Formula; Space group; Method; Density [g cm⁻³]; Energy above the convex hull of competing phases [meV atom⁻¹]; Cohesive energy (E_coh) [eV atom⁻¹]; D(EF) [per eV per atom]
Mn₄FeGeB₂; No. 140; DFT-r2SCAN; 7.19; 23; 4.51; 0.43